| Crystal | Space group | Functional | Remark | Mixing energy relative to Nb2WSe6 and Nb2WS6 in the C2/m structure [meV per atom] |
|---|---|---|---|---|
| Nb2S4Se2W | No. 8 | HSE06+D3(BJ) | doubtful: it includes the strain energy of another functional's geometry | 4.278 |